First-principles data

According to r2SCAN+rVV10, P4/mmm TiAlN2(001) [rock salt (100)] on R-3m NaHF2(11-20) has a shortest distance across of 1.02 Å and an interface dipole of 1.33 eV. According to DFT-r2SCAN, a TiGe2/β-Ga2O3(010) Schottky contact has an interface energy of -0.16 J/m². At the r2SCAN with HSE06 band edges level, a CuAl/InP(001) Schottky contact (remark: this method failed its lab check) shows an electron barrier of 0.21 eV and a hole barrier of 1.12 eV. At the DFT-r2SCAN level, C49-TiSi2(131) contact to Si(111) with interstitial chlorine at the interface (1.3×10¹⁴ cm⁻²) (remark: another sort of site lies lower; a lone dopant may differ; an idealized interface; this method failed its lab check) shows an energy relative to the main interface site (as an interstitial, in the interior of Si) of 2.30 eV, an energy relative to the main interface site (as an interstitial, in the interface) of 0.00 eV, an energy relative to the main interface site (in place of Si, in the second atomic layer of Si) of -0.19 eV, an energy relative to the main interface site (in place of Si, in the first atomic layer of C49-TiSi2) of -0.33 eV, an energy relative to the main interface site (as an interstitial, in the interior of C49-TiSi2) of 5.53 eV and an energy relative to the main interface site (in place of Si, in the interior of C49-TiSi2) of 2.48 eV.